Calculations on a substrate-free HfO₂ film 6 cation layers thick, cut parallel to the (001) plane of the non-polar Pbcn crystal (indexed in a 4.9 × 5.7 × 5.2 Å basis, double-sided H₂O adsorption, 2 per side per 28 Å² cell) with r²SCAN+rVV10 (remark: not checked against measurements) yield a relative energy (references: bulk monoclinic P21/c and free H₂O, 0 K) of 58.6 meV per cation and a bulk energy difference ΔE, parent phase minus monoclinic (P21/c) phase of 120.4 meV per cation.

With r²SCAN+rVV10, we obtain for a free-standing (110) slab of tetragonal (P42/nmc) ZrO₂ with 6 cation layers (indexed in a 3.6 × 3.6 × 5.2 Å basis, double-sided H₂O adsorption, 1 per side per 26 Å² cell) (remark: not checked against measurements; it may have no barrier to the lower form; only metastable) a relative energy (references: bulk monoclinic P21/c and free H₂O, 0 K) of 318.6 meV per cation and an energy relative to the most stable structure found for this film of 130 meV per cation.

With one-shot HSE06 on r²SCAN+rVV10 orbitals and geometries, we obtain for a free-standing (101) slab of tetragonal (P42/nmc) Hf₀.₅Zr₀.₅O₂ with 8 cation layers (4 H₂O adsorbed on each side of the slab per 45 Å² cell, Hf and Zr on alternating planes, indexed to a 3.6 × 3.6 × 5.2 Å bulk cell) (remark: not checked against measurements) a relative energy (references: bulk monoclinic P21/c and free H₂O, 0 K) of 94.4 meV per cation and a bulk energy difference ΔE, parent phase minus monoclinic (P21/c) phase of 125.9 meV per cation.